Computed values

r²SCAN with HSE06 band edges gives interstitial Fe in ordered Ga₀.₈₇₅Al₀.₁₂₅As in F4̄3m, #216 (an ordered alloy, with the pure elements as reservoirs) (remark: a lower state may be missing; not checked against measurements) a formation energy (E_F = E_g/2) of 2.33 eV and a ground-state defect charge for E_F − E_V = E_g/2 of 1 e.

rev-vdW-DF2 gives the band of the O-H stretch of hydrogen-bonded OH bonded to three Al (one mode per cell) at the reacting site before the step O-H* + HfCl4 → O-HfCl3* + HCl on amorphous Al₂O₃ with 7.2 OH/nm² (1.1 nm² cell) (remark: not checked against measurements; one small patch, and a learned potential made the glass; other bonds also changed, which the equation doesn't show) an integrated IR absorption intensity per cell, polarised along the surface normal of 2.5 km/mol.

binary-encounter-Bethe (BEB) theory on G0W0 levels//ωB97X-D3(BJ) predicts that gaseous TiCl2I (name: dichloroiodotitanium) (remark: not checked against measurements) has a rate coefficient for ionization by electron impact (Maxwell–Boltzmann distribution, k_BT_e = 2 eV) of 4.7e-16 m³/s, a rate coefficient for ionization by electron impact (Maxwell–Boltzmann distribution, k_BT_e = 3 eV) of 4e-15 m³/s, a rate coefficient for ionization by electron impact (Maxwell–Boltzmann distribution, k_BT_e = 5 eV) of 2.5e-14 m³/s and a rate coefficient for ionization by electron impact (Maxwell–Boltzmann distribution, k_BT_e = 10 eV) of 1.2e-13 m³/s.

binary-encounter-Bethe (BEB) theory on G0W0 levels//ωB97X-D3(BJ) gives gaseous SiMe2(vinyl) (name: dimethyl(vinyl)silicon) (remark: not checked against measurements) a total electron-impact ionization cross section at 50 eV of 15.2 Å², a total electron-impact ionization cross section at 70 eV of 15.6 Å², a total electron-impact ionization cross section at 100 eV of 14.9 Å², a total electron-impact ionization cross section at 200 eV of 11.4 Å², a total electron-impact ionization cross section at 500 eV of 6.49 Å² and a total electron-impact ionization cross section at 1000 eV of 3.89 Å².